Calculated properties

| Formula | Case | Functional | Remark | Arrhenius activation energy Ea,des for desorption of the intact molecule, T = 250 °C [eV] | log10(A_des / s⁻¹) for molecular desorption at 250 °C | log10[k_des,mol (s⁻¹)] at 150 °C | log10[k_des,mol (s⁻¹)] at 250 °C | log10[k_des,mol (s⁻¹)] at 350 °C | log10[k_des,mol (s⁻¹)] at 450 °C |
|---|---|---|---|---|---|---|---|---|---|
| low-cristobalite SiO2(101) carrying 4.9 single (non-geminal) silanols per nm² | MoOCl4 adsorbed, 1.63 nm² cell | transition-state theory on r2SCAN+rVV10 | not checked against measurements | 0.82 | 17.4 | 7.5 | 9.4 | 10.7 | 11.6 |